compound & symmetry & method & result \\
\hline
Cs₂NaAlH₆ (cesium sodium aluminum hydride) & Fm3̄m & r2SCAN+rVV10 & energy of formation -0.36 eV per atom \\
Ca3GeTe4 & R3m & r2SCAN+rVV10, averaged at 300 K & mean hole mass 0.44 mₑ \\